{"formula": "Sc₂GaAlO₆", "sg": "R3", "xc": "DFT (LDA)", "remark": "doubtful: it includes the strain energy of another functional's geometry", "E_f [eV per atom]": -3.3}
{"formula": "RuCoPtSi₆", "sg": "P3m1", "xc": "optB86b-vdW", "remark": "doubtful: it includes the strain energy of another functional's geometry", "E_f [eV per atom]": -0.4}
{"formula": "PbHgZnTe3", "sg": "P3m1", "xc": "PET-OMAD-S (machine-learned potential)", "E_f [eV per atom]": -0.2}
{"formula": "ScAlN₂", "sg": "P4/mmm", "xc": "DFT-r2SCAN", "E_f [eV per atom]": -1.7}
{"formula": "Cs₃Gd₂Br₉", "sg": "R3̄c", "xc": "PBE+U", "E_f [eV per atom]": -2.2}
{"formula": "Pb4SSe3", "sg": "Imma", "xc": "DFT-PBE", "remark": "doubtful: it includes the strain energy of another functional's geometry", "E_f [eV per atom]": -0.5}
{"formula": "PbBiInTe4", "sg": "I-4m2", "xc": "PET-MAD-S 1.6 (machine-learned potential)", "E_f [eV per atom]": -0.3}
{"formula": "NbTi₃Al₄", "sg": "P4/mmm", "xc": "DFT-PBE", "E_f [eV per atom]": -0.4}
{"formula": "delta-GaSe", "xc": "PBE+D3(BJ)", "E_f [eV per atom]": -0.6, "observed": "GaSe (phase not stated): formation enthalpy -38 kcal/mol (298 K)"}
{"formula": "Fe₃Si", "sg": "Pm3̄m", "xc": "DFT-PBE", "E_f [eV per atom]": -0.2, "observed": "Fe3Si (Fm-3m): formation enthalpy -93.8 kJ/mol (298 K)"}
{"formula": "Cd₃ZnS₄", "sg": "Pm", "xc": "DFT-PBEsol", "E_f [eV per atom]": -0.7}
{"formula": "Pb4SiC3", "sg": "P3m1", "xc": "DFT-r2SCAN", "remark": "doubtful: it includes the strain energy of another functional's geometry", "E_f [eV per atom]": 1.2}
{"formula": "Ag₃ClBr₂", "sg": "P3̄m1", "xc": "DFT-PBE", "E_f [eV per atom]": -0.4}
{"formula": "LiPSe₂", "sg": "C2/m", "xc": "WC", "E_f [eV per atom]": -0.5}
{"formula": "B2NP", "sg": "P3m1", "xc": "r2SCAN+D3(BJ)", "E_f [eV per atom]": 0.0}
{"formula": "Si₂VMo₂N₅", "sg": "R3m", "xc": "DFT-PBE", "remark": "doubtful: it includes the strain energy of another functional's geometry", "E_f [eV per atom]": -0.4}